DFT results

A (010)-oriented surface of Mn3Pd7 (C2/m) was studied in r2SCAN, where its specific surface energy equals 1.7 J/m^2.

Within r2SCAN, a (100)-oriented surface of pyrochlore yttrium dititanate (Fd-3m) is found to have a specific surface energy of 1.8 J/m^2.

Within r2SCAN, a (111)-oriented surface of FeCoAl2 (P4/mmm) is found to have a specific surface energy of 2.1 J/m^2.

Within r2SCAN, a (111)-oriented surface of LiCaBi (F-43m) (remark: may be polar) is found to have a specific surface energy of 0.5 J/m^2.

Within r²SCAN+rVV10, the (001) surface of UO2(OH)2 (Pbca) is found to have a specific surface energy of 0.3 J/m^2.

The (10-10) surface of C14 TiZn2 (P63/mmc) was studied in r2SCAN, where its specific surface energy equals 1.8 J/m^2.

Within r2SCAN, a (10-11)-oriented surface of V2GeC (P6_3/mmc) is found to have a specific surface energy of 2.0 J/m^2.

A (21-30)-oriented surface of wurtzite magnesium telluride was studied in r2SCAN, where its specific surface energy equals 0.4 J/m^2.

A (110)-oriented surface of TiWN2 (P4/mmm) was studied in r2SCAN, where its specific surface energy equals 1.1 J/m^2.

The (11-2) surface of V7W2Mo2 (C2/m) was studied in r2SCAN, where its specific surface energy equals 3.1 J/m^2.

Within r2SCAN, the (100) surface of C15 LaOs2 (Fd-3m) is found to have a specific surface energy of 1.6 J/m^2.

Within r2SCAN, the (331) surface of Co2TiSi (Fm-3m) is found to have a specific surface energy of 2.7 J/m^2.

A (21-34)-oriented surface of Y3MoO6 (R-3) was studied in r²SCAN+U, where its specific surface energy equals 1.4 J/m^2.

Within r2SCAN, a (01-11)-oriented surface of BaSr2MgSi2O8 (P-3m1) is found to have a specific surface energy of 1.1 J/m^2.

A (110)-oriented surface of ZnSnSbP (Cc) was studied in r²SCAN+rVV10 (remark: may be polar), where its specific surface energy equals 0.8 J/m^2.

A (302)-oriented surface of CaLu2O4 (Pnma) was studied in r2SCAN, where its specific surface energy equals 1.3 J/m^2.

A (111)-oriented surface of LiCaSb (F-43m) was studied in r2SCAN (remark: may be polar), where its specific surface energy equals 0.6 J/m^2.

A (100)-oriented surface of Sr2IrO5 (Pnma) was studied in r²SCAN+rVV10, where its specific surface energy equals 1.0 J/m^2.

Within r²SCAN+rVV10, a (310)-oriented surface of Hg2CdSe2S (Cmc2_1) is found to have a specific surface energy of 0.3 J/m^2.

Within PBEsol, the (221) surface of Cr3Si (Pm-3n) (no spin) is found to have a specific surface energy of 3.6 J/m^2.

The (100) surface of Rh7In (Fm-3m) was studied in r2SCAN, where its specific surface energy equals 2.3 J/m^2.

Within r2SCAN, a (10-10)-oriented surface of Pd3Au2Bi (P-3m1) (remark: perhaps lowered by a distortion) is found to have a specific surface energy of 1.1 J/m^2.

A (112)-oriented surface of TiAl2Si (I4/mmm) was studied in r2SCAN, where its specific surface energy equals 1.3 J/m^2.

The (100) surface of Ti6In2O (C2/m) was studied in r2SCAN, where its specific surface energy equals 1.7 J/m^2.